{"compound": "GeSeSnTe", "space_group": "Pmn2_1, no. 31", "method": "rVV10", "harmonic mean of the directional hole effective masses [m_e]": 0.252, "arithmetic mean of the Voigt and Reuss shear moduli [GPa]": 12.42, "isotropic Young's modulus in the Voigt–Reuss–Hill (VRH) scheme [GPa]": 32.20, "polycrystalline Poisson's ratio ν (Hill average)": 0.296}
{"compound": "AgGaSe2O8", "space_group": "C2/m", "method": "r2SCAN meta-GGA", "remark": "doubtful", "harmonic mean of the directional hole effective masses [m_e]": 4.382}